Computed values

At the r²SCAN+rVV10 level, LuKFr2Cl6 (Fm-3m, #225) shows a highest pure quadrupole resonance frequency of chlorine of 3.09 MHz. At the r²SCAN+rVV10 level, YbCaCs2P2 (P-4m2, #115) shows an optical absorption per unit volume of a small spherical particle in water between 400 and 700 nm of 3.4 μm²/μm³ and an optical absorption per unit volume of a small spherical particle in water between 700 and 1350 nm of 3.2 μm²/μm³. According to r²SCAN+rVV10 shifted to the HSE06 gap, UGaCsS4 (P21/m, #11) has a refractive index in the long-wavelength limit of 2.26, an ε_inf of 5.11, a 589 nm refractive index of 2.41, a birefringence in the long-wavelength limit of 0.121, a Δn at 589 nm of 0.216 and a photon energy at which the direct absorption coefficient reaches 1 μm⁻¹ of 2.34 eV. According to r2SCAN meta-GGA, Cu4TiZr (P4/mmm, #123) has a shear modulus of 36.1 GPa, a Young's modulus of 99.7 GPa, a Poisson's ratio σ of 0.38, a calculated density of 7.66 g cm⁻³, a modulus of hydrostatic compression of 142 GPa and an AU of 15. According to r2SCAN meta-GGA, Ir19Y5Si12 (P-62m, #189) has a mean atomic volume of 15.5 Å^3/atom. At the r2SCAN meta-GGA level, PuCrCdO6 (P-31c, #163) shows a formation energy of -2.14 eV atom⁻¹. According to HSE06 hybrid DFT, MnNiGd2Ca2O8 (Cm, #8) has a largest absolute integrated magnetization in any Gd atomic sphere of 6.87 μB, a largest absolute integrated magnetization in any Mn atomic sphere of 2.65 μB and a largest absolute integrated magnetization in any Ni atomic sphere of 1.65 μB. According to r2SCAN meta-GGA, Al6Ag6Sr (Immm, #71) has a C44 of 32.5 GPa, a C55 of 32.0 GPa and a C66 of 33.2 GPa.